Formula  Space group  Case  Method  Result
TaTiCu  P4/nmm  with the lattice vectors of HfTiCu  r2SCAN  avg. NN distance rNN 2.732 Å; average Ta-site bond length (13 nearest neighbors) 2.993 Å
V3Ir3Ge2Si  P-62m  with the lattice vectors of Nb3Ir3Ge2Si  r2SCAN  avg. NN distance rNN 2.535 Å; average V-site bond length (11 nearest neighbors) 2.854 Å